DFT results

At the TPSS level, tetragonal Y-Pd-Bi compound YPd2Bi (P4/mmm, No. 123) (P4/mmm atomic arrangement with 33% mixed pairs) (remark: doubtful) shows a density of states within about 0.4 eV of the Fermi level of 0.533 states/eV per atom.

At the OFR2 level, monoclinic Zr2Pt2Se5Te3 (Pm, No. 6) (+1.6% strain along the [100] axis, no transverse cell relaxation) shows a density of states within about 0.4 eV of the Fermi level of 0.253 states/eV per atom.

According to DFT-r2SCAN, tetragonal Mn-Pd-Al compound Mn2PdAl3 (P4/mmm, No. 123) (spin polarisation off) has a density of states within about 0.4 eV of the Fermi level of 1.021 states/eV per atom.

At the optPBE-vdW level, orthorhombic zirconium cobalt silicide ZrCoSi (Pnma, No. 62) (under biaxial strain of +2.4% in the (010) plane) shows a density of states within about 0.4 eV of the Fermi level of 0.778 states/eV per atom, an energy relative to the unstrained cell of 13.68 meV/atom and a mean in-plane stress, positive in tension of 5.800 GPa.